With PET-OMat-S (machine-learned potential), we obtain for Pd4SiGe3 (Pm) (remark: without LO-TO splitting) a highest optical phonon frequency at Γ of 322 1/cm.